a (100)-oriented CoPdSi2 surface in P21 (film 9.3 angstroms in thickness) was studied in PBEsol, where its average DOS within approximately ±0.2 eV of the Fermi level equals 0.453 states/eV per atom.